Simulation summary

crystal	symmetry	case	method	result
Mg2VTaN4	P2/m, no. 10	at the lattice parameters of Mg2TiTaN4	MS-PBEl	density of states within about 0.2 eV of the Fermi level 0.218 states/eV per atom; spin polarisation near the Fermi level 64.03 %; largest spin moment on one atom 1.578 μB
MgSr2Zn	Fm-3m	on the lattice of MgLa2Zn	r2SCAN	density of states within about 0.2 eV of the Fermi level 0.644 states/eV per atom; mean Fermi velocity 4.973 10⁵ m/s; Drude plasma energy (mean over directions) 4.116 eV; resistivity times mean free path, ρλ (mean over directions) 16.87 10⁻¹⁶ Ω m²
fluorite-type PtSn2	-	(111) biaxial strain, ε = -1%	r2SCAN	density of states within about 0.2 eV of the Fermi level 0.316 states/eV per atom; mean Fermi velocity 9.160 10⁵ m/s; energy relative to the unstrained cell 1.372 meV/atom; mean in-plane stress, positive in tension -0.942 GPa
Mo4WRu	P4/mmm, no. 123	at the lattice parameters of Ta4WRu	OFR2	density of states within about 0.2 eV of the Fermi level 1.037 states/eV per atom
SnGe4C	I-4m2	at 1 GPa	WC	density of states within about 0.2 eV of the Fermi level 0.251 states/eV per atom
Ca2BiSb2	Immm, no. 71	(100) biaxial strain, ε = -1.2%	PBEsol	density of states within about 0.2 eV of the Fermi level 0.401 states/eV per atom; energy relative to the unstrained cell 1.598 meV/atom; mean in-plane stress, positive in tension -0.767 GPa
TaZrVN3	P-6, no. 174	at the lattice parameters of TaNbVN3	PBEsol	density of states within about 0.2 eV of the Fermi level 0.389 states/eV per atom; Drude plasma energy (mean over directions) 3.275 eV; Drude plasma energy (in the basal plane) 3.026 eV; Drude plasma energy (along c) 3.724 eV; resistivity times mean free path, ρλ (mean over directions) 18.50 10⁻¹⁶ Ω m²; resistivity times mean free path, ρλ (in the basal plane) 24.33 10⁻¹⁶ Ω m²
Nb3Si2	P4/mbm, no. 127	-	r2SCAN	density of states within about 0.2 eV of the Fermi level 0.599 states/eV per atom
AgSn2	Fm-3m, no. 225	(111) biaxial strain, ε = -1.6%	WC	density of states within about 0.2 eV of the Fermi level 0.457 states/eV per atom
TaVWRu	P4mm, no. 99	under uniaxial strain of -3% in the [110] direction	rev-vdW-DF2	density of states within about 0.2 eV of the Fermi level 0.513 states/eV per atom; mean Fermi velocity 3.322 10⁵ m/s; energy relative to the unstrained cell 11.77 meV/atom; uniaxial stress, positive in tension -8.141 GPa
Sc3GaN	P63/mmc	-	r2SCAN	density of states within about 0.2 eV of the Fermi level 0.877 states/eV per atom
Cu3Sb	P63/mmc, no. 194	-	WC	density of states within about 0.2 eV of the Fermi level 0.273 states/eV per atom